First-principles data

compound	space group	system	theory	remark	result
Si	-	Al-Ga pair (Al_Si–Ga_Si), lowest-energy structure taken separately for each charge	DFT (r2SCAN)	the pair may not be bound	double acceptor level (2−/−) above Ev 0.73 eV; linear pressure coefficient of ε(-1/-2) − E_VBM -4 meV/GPa; pressure coefficient of the depth of the (-1/-2) charge transition level below the conduction band edge -14 meV/GPa
pristine W(110)	-	reaction HfCp(OMe)3 → Hf(C5H5)(OMe)2* + OMe* (HfCp(OMe)3 = (cyclopentadienyl)trimethoxohafnium) at a full inhibitor layer of (dimethylamino)trimethylsilane (bound by SiMe3(NMe2) → SiC5H14N* + ½ H2; 2.0 per nm²), 1.48 nm² periodic slab, gas held at 10 Pa	transition-state theory on r²SCAN+rVV10	not checked against measurements; from a constrained structure, not a true saddle; its electronic state is in doubt; the inhibitors move aside, over an unknown barrier; with estimated vibrations	log10 of the first-order pre-exponential factor for reaction of the adsorbed species in s⁻¹ at 250 °C 8.2; lg(k/s⁻¹) for the reaction starting from the adsorbed state, 250 °C -11.1
amorphous ternary oxide containing gallium and zinc in a mole ratio of 1 to 1	-	O atom (bonded to 2 Ga and 1 Zn; 3.07 Å from the defect) at interstitial H (charge +1; as a hydroxyl; nearest metals Ga at 2.2 Å, Zn at 2.4 Å, Zn at 2.5 Å, Zn at 2.6 Å and Ga at 2.7 Å)	DFT (r2SCAN)	not checked against measurements; a learned potential made the glass; without the cell's charged background, about 0.2 eV higher per unit of positive charge; with the core hole its sign may differ	initial-state O 1s core-level shift (CLS) from the mean O binding energy in the defect-free film 0.15 eV; initial-state O 1s core-level shift (CLS) from the same atom's binding energy in the pristine structure 0.00 eV
gaseous WF3(OH)	-	name: trifluoro(hydroxo)tungsten	binary-encounter-Bethe (BEB) theory on Hartree-Fock orbitals with an ωB97M-V threshold	not checked against measurements; Hartree-Fock's electronic state may differ from DFT's	total electron impact ionisation cross-section at 10 eV 0.0970 Å²; total electron impact ionisation cross-section at 12 eV 0.369 Å²; total electron impact ionisation cross-section at 15 eV 0.730 Å²; total electron impact ionisation cross-section at 20 eV 1.68 Å²; total electron impact ionisation cross-section at 30 eV 4.23 Å²; total electron impact ionisation cross-section at 50 eV 6.86 Å²
Ti(HN(CH3)2)(N(CH3)2)2CpN adsorbed on N/Ti-terminated TiN(100)	-	-	rev-vdW-DF2	this method missed its lab check	formation energy relative to Ti(s), CH₄(g), NH₃(g) and H₂(g) 8.17 eV
MFM capacitor of tetragonal (P4mm) PbTiO₃ (001) with its VN(001) top and bottom electrodes shorted	-	17 cation planes thick, ending in PbO, rock-salt VN strained to fit the film, abrupt single-domain model	PBEsol with a finer k-mesh on r²SCAN+rVV10 geometries	the same calculation in HSE06 missed its lab check; the electrode is strained by up to 5.3%; carriers spilled into the film in r2SCAN+rVV10, so barriers and fields reflect a pinned band edge, not the interface	n-type Schottky barrier with polarisation pointing away from the interface -0.06 eV; φBn at the interface where P points from the film into the electrode 0.01 eV; hole Schottky barrier height with polarization pointing away from the interface 1.77 eV; hole Schottky barrier height with polarization pointing toward the interface 1.70 eV
B₂H₆/monoclinic HfO₂(1̄11) adsorption system, bare surface	-	coverage 0.76 per nm², reacted: 1 of its B on 1 O, 3 of its H on 1 Hf, 1 of its B on 1 Hf, rearranged, and in the adsorbate 1 B-H bond opened	HSE06-D3//r²SCAN+rVV10	not checked against measurements; other products may be lower	E_ads for reactive adsorption from the gas phase (negative if exothermic) -1.92 eV
amorphous SiO₂ film surface with an areal OH density of 4.1/nm²	-	reaction O-H* + MoF6 → O-MoF5* + HF at a full inhibitor layer of acetylacetone (enol) (bound by Hacac → C5H7O2* + H*; 0.7 per nm²), in-plane cell area 1.45 nm²	r²SCAN+rVV10	not checked against measurements; one patch of a glass that a learned potential made; the slab has a lower form	apparent barrier (transition state vs. separated reactants) -0.14 eV; activation barrier from the adsorbed state 0.59 eV; ΔEr for forming the adsorbed products from the non-interacting reactants -0.62 eV; reaction energy including product desorption, relative to the separated reactants -0.12 eV
ZrO₂:Mg (Pca2₁, 3.12% cation-site substitution, 1.56% of O sites vacant for charge balance)	-	(111)-oriented film at -3% epitaxial strain, biaxial, one Zr₃₁MgO₆₃ special quasirandom structure, uniform switching through the Pbcm phase, oxygen ions passing through the cation planes	HSE06 on r²SCAN+rVV10 geometries	not checked against measurements	ferroelectric switching barrier 132.1 meV per formula unit
free-standing ZrO₂ slab (parent phase: polar orthorhombic Pca21, orientation: (001), cation layers: 6)	-	polar axis [001], coverage of 2 H₂O per 27 Å² on each face, with 1 H⁺ per 27 Å² shifted from the positive face to the negative face	r²SCAN+rVV10	not checked against measurements	mid-film polar off-centering as a proportion of bulk, measured along the bulk off-centering direction 108 %; in-plane polar displacement of cations relative to anions at the film centre (magnitude) 0.005 angstrom; out-of-plane cation displacement relative to the anions at the slab centre (towards the positive face) 0.311 angstrom
reaction acac* → CH3C(O)CC(CH3)O* + H* on Al-terminated RuAl(100)	-	acac: acetylacetonate	r²SCAN+rVV10//rev-vdW-DF2	not checked against measurements	reaction energy for separately adsorbed reactants and products 0.02 eV
amorphous In-Ga-Zn-O (In:Ga:Zn = 2:1:2)	-	O atom (bonded to 1 In and 2 Zn at 1.85 to 2.11 Å), sample 4, generated by quenching, no defect introduced	LAK on r²SCAN geometries	such values missed their lab check; a learned potential made the glass	¹⁷O quadrupolar coupling constant C_Q 4.82 MHz
organosilicate glass (SiCOH) with two methyl groups to three Si (modelled as Si27C18O45H54)	-	one CO2 molecule, at one cell's lowest site, centred 2.65 Å from the nearest atom of the undisturbed glass, closest contact O to H 2.66 Å	PBE0-D3(BJ) on r²SCAN+rVV10 geometries	not checked against measurements; the glass is a bond-switching model	incorporation energy E_inc (free-gas reference, negative means bound) -0.35 eV
β-Si₃N₄	-	Si-site Sb (Sb_Si), total magnetic moment 1 μB for q = 0 and 0 μB for q = -1, metastable configuration at q = -1	DFT (r2SCAN)	one charge is never the lowest (negative U)	mass-weighted lattice relaxation ΔQ between the 0 and -1 charge states 2.65 amu^½ Å; max. atomic displacement, 0/-1 0.33 angstrom
non-crystalline InGaZnO₄	-	O atom (bonded to 2 In and 1 Ga; 3.76 Å from the defect) at interstitial H (charge -1; as a hydroxyl; nearest metals In at 2.6 Å, Zn at 2.6 Å, Ga at 2.7 Å, Ga at 2.8 Å and In at 3.0 Å)	DFT (r2SCAN)	not checked against measurements; a learned potential made the glass; metals trap two of the electrons, and in HSE06 such forms are almost never as stable as charge +1; includes a lasting rearrangement of the glass; without the cell's charged background, about 0.2 eV higher per unit of positive charge; with the core hole its sign may differ	initial-state O 1s core-level shift (CLS) from the mean O binding energy in the defect-free film -0.46 eV; initial-state O 1s core-level shift (CLS) from the same atom's binding energy in the pristine structure 0.07 eV
InGaZnO4 (R3m) with Sn on 25% of the Ga sites (3.1×10²¹ cm⁻³)	-	crystal with Ga and Zn in separate layers, periodic array of neutral dopants, at the undoped r2SCAN lattice, no spin-orbit coupling	TASK on r²SCAN geometries	not checked against measurements	free electrons per dopant 1
adlayer of MeCp on Hf/N-terminated HfN(100)	-	slab cell with a surface area of 1.03 nm²	r²SCAN+rVV10//rev-vdW-DF2	not checked against measurements	mean reaction energy per adsorbate for forming the adlayer from CH₄(g) and H₂(g), at 1.0 nm⁻² 5.05 eV; mean reaction energy per adsorbate for forming the adlayer from CH₄(g) and H₂(g), at 1.9 nm⁻² 4.98 eV
one tungsten atom on an unsupported 1T-phase PtSe₂ monolayer with one selenium vacancy on the upper side	-	-	RPBE on r²SCAN+rVV10 geometries	not checked against measurements; may not be converged; a trap on the path costs more to leave; from below, a trap on the path costs more to leave; assumes that the spin changes freely	Eb(top→bottom) through the sheet, referenced to the landing site 2.15 eV; bottom-to-top penetration barrier (Eb) from the as-landed adsorbed state 0.00 eV
HfRhGe	P6̄2m, No. 189	after r2SCAN structural relaxation	LAK + Boltzmann transport with a constant mean free path	not checked against measurements	[ρ(B) − ρ(0)]/ρ(0) (orbital, B ⊥ J, mean of three axes, Bλ = 100 T nm) 1.4 %; [ρ(B) − ρ(0)]/ρ(0) (orbital, B ⊥ J, mean of three axes, Bλ = 1000 T nm) 53 %; longitudinal orbital MR ratio [ρ(B) − ρ(0)]/ρ(0) at Bℓ = 100 T nm, three-axis mean 0.63 %; longitudinal orbital MR ratio [ρ(B) − ρ(0)]/ρ(0) at Bℓ = 1000 T nm, three-axis mean 16 %
C	Fd-3m	As on C's site next to Mg on C's site, in its lowest form at each charge	hybrid DFT (HSE06)	-	hydrostatic strain-induced shift in formation energy for charge state q = -1 at ΔV/V = -1.5%, with EF at the valence band maximum 876 meV; hydrostatic strain-induced shift in formation energy for charge state q = -1 at ΔV/V = +1.5%, with EF at the valence band maximum -860 meV; E_f(ε) − E_f(0) for charge state q = -1 with EF at the VBM, biaxial strain ε = -2% in the (001) plane, most favorable orientation 1910 meV; E_f(ε) − E_f(0) for charge state q = -1 with EF at the VBM, biaxial strain ε = +2% in the (001) plane, most favorable orientation -2274 meV; ΔE_form (-1% strain, uniaxial stress ∥ [110], q = -1, EF at VBM, most stable orientation) 347 meV; ΔE_form (+1% strain, uniaxial stress ∥ [110], q = -1, EF at VBM, most stable orientation) -675 meV
[Ni(C₁₀H₈N₂)(H₂O)₄]2+ (solvent: water)	-	octahedral, triplet, ligand bound by 2 ring N; ligand, in any protonation state: 2,2′-bipyridine	B3LYP-D4/C-PCM with no outer waters	-	length of the bond between Ni and the ring N of the ligand 2.054 angstrom; d_min(Ni–OH2) 2.114 angstrom; longest Ni–O(H2O) bond 2.121 angstrom
Si₄O₅N₂/Si(001)	-	Si dangling bond (backed by three Si, a model of the Pb1 centre) near the interface, at a depth of 1.1 Å in the Si from interface 2	hybrid DFT (HSE06)	one site in one model; shallow levels aren't counted	thermodynamically stable charge state with the Fermi level at the Si valence band maximum 1 e; most stable charge state for a Fermi level at the Si conduction-band edge 0.00 e
Mg/Ti co-substituted wurtzite AlN with cation-site fractions of 16.7% Mg and 16.7% Ti	-	zero stress, single Al₃₂Mg₈Ti₈N₄₈ SQS, homogeneous polarization switching via the nonpolar h-BN-like phase	DFT (LDA)	the same calculation in r2SCAN+rVV10 missed its lab check; real films switch at far lower fields	intrinsic coercive field from max. dE/dP along the path, forward switching 11.7 MV/cm; intrinsic switching field from the maximum slope of the energy path, backward 11.3 MV/cm
Si–Ge oxidation by HO₂⁻(aq) in SiGe modeled as the SiHF₂-GeH₃ cluster	-	3 additional explicit water molecules, 1 M etchant, stepwise oxidation	r²SCAN-D4/SMD//B3LYP-D4	this method missed its lab check	free energy of the pre-reaction complex with respect to the isolated reactants at 25 °C 22.7 kJ mol⁻¹; Gibbs free energy of the intermediate (adduct) relative to the separated reactants at 25 °C -54.3 kJ mol⁻¹; G(TS2) − G(separated reactants) at 25 °C (TS2: Ge–O formation, Si–Ge and O–O cleavage, H transfer) -52.9 kJ mol⁻¹; Gibbs energy ΔG of the post-reactive complex relative to the reactants at infinite separation (25 °C) -508.8 kJ mol⁻¹
BHI adsorbed on Mo(110)	-	-	r²SCAN+rVV10//rev-vdW-DF2	the same calculation in rev-vdW-DF2 missed its lab check; some starts fell apart, so it may be short-lived	formation energy relative to BH₃(g), HI(g) and H₂(g) -3.50 eV
MFM capacitor at 0 V (ferroelectric: Pca21 Hf₀.₅Zr₀.₅O₂ (001), both electrodes: Si-terminated CoSi₂ (001))	-	ordered alloy slab spanning 6 cation planes, fluorite-phase CoSi₂ constrained to the film's in-plane lattice, one domain, abrupt interfaces, polarization defined against cubic fluorite	PBEsol with a finer k-mesh on r²SCAN+rVV10 geometries	the same calculation in r2SCAN+rVV10 missed its lab check; the electrode is strained by up to 5.1%; the film is so thin that its interfaces distort its middle; includes any change in the interface's bonding	n-type Schottky barrier for P away from the electrode relative to P toward it 0.05 eV
SH⁻ formation from gaseous HfH₃(SH) by electron-induced ion-pair dissociation, leaving HfH₃⁺	-	-	ωB97M-V//ωB97X-D3(BJ)	not checked against measurements	reaction threshold energy from thermochemistry at 0 K 9.37 eV
pristine Ru(0001)	-	reaction Hf(NMe2)4 → C8H23HfN4* + H* (by C-H scission; Hf(NMe2)4 = tetrakis(dimethylamido)hafnium) at a full inhibitor layer of methoxytrimethylsilane (bound by SiMe3(OMe) → SiC4H11O* + ½ H2; 2.5 per nm²), less one molecule per cell,, in-plane cell area 1.57 nm²	rev-vdW-DF2//r²SCAN+rVV10	not checked against measurements; a higher saddle may lie on the way; an unconfirmed saddle; the inhibitors move aside, over an unknown barrier	apparent barrier (transition state vs. separated reactants) -0.66 eV; activation barrier from the adsorbed state 0.27 eV; ΔE‡ shift of the TS level by the inhibitor (inhibited − uninhibited, best site on each) 2.17 eV
gaseous TiCl	-	name: titanium monochloride	PBE0-D3(BJ)//ωB97X-D3(BJ)	the doublet is spin-contaminated, so the true gap may differ much	relative electronic energy of the doublet state (quartet = 0) 0.56 eV
(110) face of germanium capped with chlorine atoms	-	reaction H(g) + Cl* → HCl(g) (abstraction by a radical) at a surface Ge atom, in-plane supercell area 1.36 nm²	transition-state theory on HSE06-D3(BJ)//r²SCAN+rVV10	r2SCAN+rVV10 missed its lab check on barriers; includes the strain of a crowded layer	log10 of the reaction rate per free site in s⁻¹ from the gas at 1 Torr and 300 °C 5.3; log10 of the reaction rate per free site in s⁻¹ from the gas at 1 Torr and 400 °C 5.5
Pd2Si	P-62m	randomly placed interstitial O atoms, 12.2 per 100 lattice sites	DFT-PBEsol	from only two cells; part may come from the host's own distortion; the lattice partly rebuilt itself on relaxing; a cell changed shape, which a film might not allow	root-mean-square displacement of atoms from their ideal lattice positions 0.43 angstrom; largest principal strain against the perfect crystal at equal volume (in any cell, uncertain by up to 2 points) 8.3 %; average number of Si neighbors per interstitial atom 1.7; average number of Pd neighbors per interstitial atom 1.1
OH-terminated β-Ga₂O₃(010) (5.8 terminal and 5.8 bridging groups per nm²) after exchange of 5.8 OH groups per nm² for fluorine	-	reaction OH(surface) + HF(g) → F(surface) + H2O(g), 1.37 nm² slab cell	r²SCAN+rVV10	not checked against measurements	integral reaction energy at this coverage, averaged from zero coverage -0.30 eV; mean reaction energy between 2.9 nm⁻² and this coverage -0.19 eV